Calculated properties

| Crystal | Symmetry | Case | Theory | Remark | Result |
|---|---|---|---|---|---|
| TaWGeSi₃ | P4mm | neutral Si antisite on the Ge site, 24-site supercell, all Δμ = 0 relative to the elemental phases | HSE06 hybrid DFT | doubtful: it includes the strain energy of another functional's geometry | defect formation energy -0.55 eV |
| Ca₅Mg | P4/mmm | - | DFT (PBEsol) | - | stiffness matrix element C33 21.15 GPa; stiffness matrix element C44 16.51 GPa; ν (Hill average) 0.309; longitudinal wave speed cL in a polycrystal 4.352 km/s; polycrystalline transverse sound velocity 2.289 km/s; Debye temperature (elastic) 228.0 K |
| Fe₄PtNi₃ | P4/mmm | neutral vacant Fe site, 32-site supercell, all Δμ = 0 relative to the elemental phases | PET-OMat-S (machine-learned potential) | - | defect formation energy 1.69 eV |
| YScAgCu | P4mm | - | vdW-DF-cx | - | electronic density of states near the Fermi level (within about 0.2 eV) 0.717 states/eV per atom; ⟨vF⟩ 3.795 10⁵ m/s |
| TaRh₂Zn | I4/mmm | substitutional Cu impurity at the Rh site, 1/16 substitution | r2SCAN meta-GGA | - | electronic density of states near the Fermi level (within about 0.4 eV) 0.366 states/eV per atom |
| ordered ZnS₀.₅Te₀.₅ | I-42d | - | Stillinger-Weber (force field) | - | GH 34.50 GPa; polycrystalline Young's modulus (Hill) 91.88 GPa; stiffness matrix element C11 121.1 GPa; stiffness matrix element C12 68.10 GPa; stiffness matrix element C13 77.36 GPa; stiffness matrix element C33 134.7 GPa |
| CrWMn₂Rh₁₂ | I4/mmm | - | DFT (PBEsol) | - | electronic density of states near the Fermi level (within about 0.4 eV) 0.929 states/eV per atom; spin polarization P close to the Fermi level 30.81 %; maximum local spin moment 3.101 Bohr magnetons; ΔH_mix relative to CrMnRh₆ (P4/mmm) and WMnRh₆ (P4/mmm) 2.952 meV/atom |
| Hf₄SnC₂Bi | P-6m2 | substitutional Ga impurity at the Sn site, 1/4 substitution | DFT-LDA | doubtful: it includes the strain energy of another functional's geometry | ΔE_sub 0.13 eV |
| Sr₃ScRhO₆ | R-3c | substitutional Mn impurity at the Rh site, 1/4 substitution | r2SCAN meta-GGA | - | net spin magnetisation per cell 4 Bohr magnetons; maximum local spin moment 3.402 Bohr magnetons |
| ordered Sn₀.₅Si₀.₅O₂ | P6₃ | - | r²SCAN-L | - | atomic volume 18.9 A^3/atom |
| Ti2ZnN | Cmcm | (001) surface, 4.1 Å film | MS-B86bl | - | WF 3.50 eV |
| (100)-oriented SmRh₂B₂C surface | I4/mmm | thickness t = 3.8 Å | r2SCAN meta-GGA | doubtful: the cell isn't fully relaxed | magnetic moment 0.89 μB/atom |
| FeCoPd₂As₂ | P-4m2 | - | MACE-MPA-0 (machine-learned potential) | - | GH 37.25 GPa; polycrystalline Young's modulus (Hill) 104.1 GPa; stiffness matrix element C11 251.0 GPa; stiffness matrix element C12 141.6 GPa; stiffness matrix element C13 124.5 GPa; stiffness matrix element C33 240.5 GPa |
| K5H3F2 | C2/m | (010) surface, 7.7 Å film | SevenNet-l3i5 (machine-learned potential) | - | surface energy σ 0.36 J/m2 |
| MgY3Zn4 | R-3m | neutral Y-on-Mg antisite, 32-atom cell | r²SCAN+SOC | - | electronic density of states near the Fermi level (within about 0.4 eV) 0.620 states/eV per atom |
| Sc10Ga3Sb3 | P-62m | neutral Sc-on-Ga antisite, 32-atom cell, from the pure elements | r2SCAN meta-GGA | - | defect formation energy 2.91 eV |
| (100)-oriented ordered Cd₀.₈Hg₀.₂Te surface | I-4m2 | thickness t = 9.2 Å | rev-vdW-DF2 | - | ionization potential (IP) 5.24 eV |
| Cd₃O₂S | Cc | - | DFT (PBEsol) | without LO-TO splitting | highest Γ-point phonon frequency 438 cm-1 |
| Li3Tl | Fm-3m | Sn substituting for Tl, 1 in 8 | r2SCAN meta-GGA | - | electronic density of states near the Fermi level (within about 0.4 eV) 0.361 states/eV per atom |
| ErAuSn | P6₃mc | - | DFT (PBEsol) | - | E_f -0.86 eV per atom |
| ordered Rb₀.₅Na₀.₅Mg₀.₇₅Cd₀.₂₅Bi | Fmm2 | - | r2SCAN meta-GGA | - | average distance d_avg from Cd to the 4 nearest atoms 3.036 Å |
| AuAgIn4 | P4/mmm | (101) surface, 15.1 Å film | r²SCAN+SOC | - | surface energy σ 0.66 J/m2 |
| (001)-oriented Zr₈Cu surface | I4/mmm | thickness t = 8.4 Å | r²SCAN+D3(BJ) | - | surface energy σ 1.76 J/m2 |
| ordered Cd₀.₅Zn₀.₅Se₀.₇₅Te₀.₂₅ | R3m | substitutional Cu impurity at the Cd site (site 1 of 2), 1/8 substitution | MACE-MPA-0 (machine-learned potential) | - | ΔE_sub 0.90 eV |
| (10-10)-oriented CrIr₅ surface | P-62m | thickness t = 4.1 Å | DFT (PBEsol) | - | surface energy σ 3.56 J/m2 |
| (110)-oriented Ca₄AuZn surface | P4/mmm | thickness t = 10.3 Å | r2SCAN meta-GGA | - | surface energy σ 0.62 J/m2 |
| KTlTe₂ | I4/mcm | substitutional In impurity at the Tl site, 1/8 substitution | BEEF-vdW | - | ΔE_sub -0.79 eV |
| Co₄Zn | I4/m | - | EV93 | - | electronic density of states near the Fermi level (within about 0.2 eV) 1.071 states/eV per atom; spin polarization P close to the Fermi level -70.36 %; maximum local spin moment 1.645 Bohr magnetons |
| ZrTi₂NbN₄ | P4mm | substitutional Hf impurity at the Ti site (site 1 of 2), 1/8 substitution | HSE06 hybrid DFT | - | ΔE_sub 0.15 eV |
| Hf₃TaSb₄ | R3 | - | r2SCAN meta-GGA | - | mass density 11.65 g/cm³; mean nearest-neighbour (NN) spacing 2.877 Å; unit cell dimension a 7.896 Å; unit-cell edge length c 9.533 Å; average distance d_avg from Hf to the 13 nearest atoms 3.182 Å; average distance d_avg from Ta to the 13 nearest atoms 3.174 Å |
| Sc₂PdSi₂ | P4/mbm | - | r²SCAN+D3(BJ) | - | E_f -1.00 eV per atom |
| La₄PSe₂S | I4/mmm | - | HSE06 hybrid DFT | - | E_f -2.18 eV per atom |